First-principles data

When a neutral Ru-site vacancy (V_Ru) in Ir3Ru (No. 123) (32-atom host supercell, Ir-rich regime) is calculated with AM05 (remark: doubtful: it includes the strain energy of another functional's geometry), the formation enthalpy is 2.76 eV. We ran SevenNet-l3i5 (machine-learned potential) on neutral Ti on the Hf site (Ti_Hf) in TiHf2GeO8 (No. 10) (24-atom cell, chemical potentials of the pure elements) and found that its formation enthalpy is 1.44 eV. When a neutral Sc-on-Ti antisite (site 1 of 2) in ScTi3 (Pmmn) (32-atom cell, Ti-rich) is calculated with vdW-DF (remark: doubtful: it includes the strain energy of another functional's geometry), the formation enthalpy is 0.12 eV. We ran vdW-DF3-opt2 on neutral Al on the Pd site (Al_Pd) (next to 1 Al, 6 Pd and 7 Sc) in AlPd3Sc2 (No. 164) (48-atom cell, chemical potentials of the pure elements) (remark: doubtful: it includes the strain energy of another functional's geometry) and found that its formation enthalpy is 0.92 eV. When neutral Ni on the Si site (Ni_Si) (9-fold site) in Ni4ZrHf2Si4 (No. 12) (33-atom cell, chemical potentials of the pure elements) is calculated with SevenNet-0 (machine-learned potential), the formation enthalpy is 1.12 eV. We ran SevenNet-0 (machine-learned potential) on a neutral Ni-site vacancy (V_Ni) in NiPdPtCr (No. 22) (32-atom cell, chemical potentials of the pure elements) and found that its formation enthalpy is 0.89 eV. We ran hybrid DFT (HSE06) on a neutral Zn-on-Mg antisite in MgPd5Zn2 (I4/mmm) (32-atom cell, from the pure elements) (remark: doubtful: it includes the strain energy of another functional's geometry) and found that its formation enthalpy is 0.65 eV. We ran r²SCAN+rVV10+SOC on neutral Sn on the Zr site (Sn_Zr) (site 1 of 2) in Sn2TiZr2Se10 (No. 156) (45-atom cell, chemical potentials of the pure elements) (remark: doubtful: it includes the strain energy of another functional's geometry) and found that its formation enthalpy is 3.97 eV. When a neutral Si-site vacancy (V_Si) in Cu4Sc3Si2 (No. 189) (27-atom cell, chemical potentials of the pure elements) is calculated with MACE-MPA-0 (machine-learned potential), the formation enthalpy is 2.48 eV. When a neutral Br interstitial in SnBr2 (P63/m) (36-atom cell, Sn-rich) is calculated with r²SCAN+rVV10, the formation enthalpy is 2.34 eV. We ran r²SCAN+rVV10 on a neutral Ir-site vacancy (V_Ir) (next to 3 Co, 8 Ir and 1 Ni) in NiCoIr6 (No. 12) (32-atom cell, chemical potentials of the pure elements) (remark: doubtful: it includes the strain energy of another functional's geometry) and found that its formation enthalpy is 2.29 eV. We ran r²SCAN+rVV10 on a neutral Ti vacancy in Sr2Ti2O5 (P4/mmm) (36-atom cell, from the pure elements) and found that its formation enthalpy is 3.57 eV. We ran hybrid DFT (HSE06) on a neutral Ru self-interstitial (Ru_i) in Sn2Ru3Nb2 (No. 160) (28-atom cell, chemical potentials of the pure elements) (remark: doubtful: it includes the strain energy of another functional's geometry) and found that its formation enthalpy is 0.64 eV. We ran hybrid DFT (HSE06) on a neutral Sr-site vacancy (V_Sr) in BiAu3Sr4 (No. 139) (32-atom cell, chemical potentials of the pure elements) (remark: doubtful: it includes the strain energy of another functional's geometry) and found that its formation enthalpy is 1.68 eV. We ran TM on a neutral Ru-site vacancy (V_Ru) in ZnRuTi (No. 107) (27-atom cell, chemical potentials of the pure elements) (remark: doubtful: it includes the strain energy of another functional's geometry) and found that its formation enthalpy is 2.49 eV. We ran DFT (PBEsol) on a neutral Pt vacancy (site 1 of 4) in Nb2Pt9Al (P4/mmm) (24-atom cell, from the pure elements) and found that its formation enthalpy is 1.57 eV.